Calculated properties

compound	symmetry	system	theory	remark	result
BeZn3S3Se	R3m	(11-20) surface, 9.4 Å film	DFT-LDA	-	ionization potential 6.01 eV
Al₃YN₄	Cmmm	-	GGA-PBE	-	formation energy -1.11 eV/atom
ordered K₀.₂₅Li₀.₇₅NbO₃	R3	-	GGA-PBEsol	doubtful	electron effective mass 1.69 m_e
zinc-blende tin monocarbide	-	-	DFT-LDA	-	volume 15.6 Å³/atom
aluminium (Al)	-	(111)-oriented slab, about 12 Å thick, with Ti for the outermost Al	GGA-PBE	-	density of states within about 0.2 eV of the Fermi level 0.821 states/eV per atom; spin polarisation near the Fermi level 26.29 %; largest spin moment on one atom 0.686 μB
carborundum (SiC)	C2	Sn substitutional on C (SnC) (site 2 of 3), 1 in 15	GGA-PBE	-	lattice constant a 4.420 Å; lattice constant b 14.13 Å; lattice constant c 3.094 Å; mean distance from the doped site to its 4 nearest neighbours 2.438 Å; change in volume per atom 6.607 %
ordered W₀.₅Mo₀.₅STe	P3m1	As substitutional on S (AsS) (next to 3 Mo), 1 in 8	rev-vdW-DF2	-	lattice constant a 3.365 Å; lattice constant c 13.19 Å; mean distance from the doped site to its 3 nearest neighbours 2.541 Å; change in volume per atom 0.226 %
zinc-blende cadmium monosulfide	F-43m	(110)-oriented surface, 8.3 Å film	DFT-LDA	doubtful: it includes the strain energy of another functional's geometry	surface energy 0.52 J/m2
aluminum orthotantalate (AlTaO₄)	C2/m	(100)-oriented surface, 5.8 Å film	DFT-LDA	doubtful: it includes the strain energy of another functional's geometry	surface energy 0.97 J/m2
AgLi₂Sb	Cmcm	-	GGA-PBE	-	lowest optical phonon at the zone centre (negative if imaginary) 29.24 cm⁻¹
ordered In₀.₅Ga₀.₅Bi	P-4m2	(001)-oriented surface, 19.0 Å film	PBE+D4	doubtful: the k-mesh, or the interpolation on it, may be too coarse	work function 4.30 eV
PdSeS	P212121	(010) surface, 8.7 Å film	GGA-PBEsol	-	electron affinity 4.72 eV
VScAs₂Br₂	Pm	2D form, 1 layer	PBE+D3(BJ)	doubtful	electron affinity 4.83 eV
TaAgS₃	Cmcm	neutral interstitial Cu atom (Cuᵢ), 30-atom cell	r²SCAN	doubtful	density of states within about 0.4 eV of the Fermi level 0.120 states/eV per atom
HfNi2Si2	I4/mmm	-	SevenNet-l3i5 (machine-learned potential)	-	formation energy -0.77 eV/atom
VZr₂Se₆	-	2D form	DFT-LDA	-	work function 5.78 eV